First-principles data

| compound | symmetry | case | theory | remark | energy relative to the P3m1 order with 14% unlike pairs [meV/atom] |
|---|---|---|---|---|---|
| MoNbSiC3 | P3m1 | ordering with P3m1 symmetry, 43% of pairs unlike | PET-OMat-S (machine-learned potential) | doubtful: a label or description may not fit the structure that was computed | -11.87 |